DFT results

Calculations on manganese hafnium nitride (MnHf3N3) in P4/mmm, No. 123 (wavelength: 633, thickness: 10) with r2SCAN, for the best-conducting or the mean polarisation yield a lowest plasmon energy for the electric field along the most conductive direction or averaged over directions of 22.36 eV.

Calculations on the Hf-Ni-Ir compound Hf4NiIr3 in Amm2, No. 38 (wavelength: 633, thickness: 10) with r2SCAN, for the best-conducting or the mean polarisation yield a lowest plasmon energy for the electric field along the most conductive direction or averaged over directions of 15.91 eV.

With r2SCAN, for the best-conducting or the mean polarisation, we obtain for niobium indium carbide MAX phase (wavelength: 633, thickness: 10) a lowest plasmon energy for the electric field along the most conductive direction or averaged over directions of 17.50 eV.